DFT results

clean Ru(0001) surface, reaction MoO2Cl2 → MoO2Cl* + Cl* at a full inhibitor layer of 3-hexyne (bound by hexyne → C6H9* + ½ H2; 3.2 per nm²), 1.57 nm² cell by optB88-vdW//r²SCAN+rVV10 (remark: not checked against measurements) -> reaction energy (from the separated reactants to the adsorbed products) 0.18 eV